DFT results

formula  space group  theory  remark  ratio of the largest to the smallest principal lattice thermal conductivity at 300 K in r2SCAN with a Hubbard U correction  lowest directional κL at 300 K (r²SCAN+U) [W/m-K]  Tr(κph)/3 at 300 K from the phonon Boltzmann equation at the r2SCAN+U level [W/m-K]
silver copper oxide (AgCu3O4)  P42/m, #84  Boltzmann equation in r2SCAN+U  without scattering by spins  1.2  19.28  20.45
barium chromium vanadium oxide (BaCr2VO6)  C2/m, #12  Boltzmann equation in r2SCAN+U  without scattering by spins  2.3  5.42  10.09
Fe3Ge2O8  P21/c  Boltzmann equation in r2SCAN+U  without scattering by spins  1.2  6.00  6.83
Ba2La4CuPtO10  Cmmm, #65  Boltzmann equation in r2SCAN+U  without scattering by spins  1.2  2.35  2.54
sodium nickel oxide (NaNi2O4)  Imma, #74  Boltzmann equation in r2SCAN+U  without scattering by spins  1.7  5.93  7.64
zinc vanadium oxide (Zn2VO4)  Imma, #74  Boltzmann equation in r2SCAN+U  without scattering by spins  1.5  5.78  6.84
niobium vanadium oxide (NbV3O8)  Cm, #8  Boltzmann equation in r2SCAN+U  without scattering by spins  1.6  5.22  6.48